DFT results

According to MACE-MPA-0 (machine-learned potential), LaScIn₂O₆ [No. 155] has a lowest optical phonon frequency at Γ (imaginary shown as negative) of -232.2 cm-1. According to PBEsol, Cu₂Al₃ [No. 71] (+1.6% strain applied along the [100] axis) has a mean atomic volume of 13.9 Å3/atom.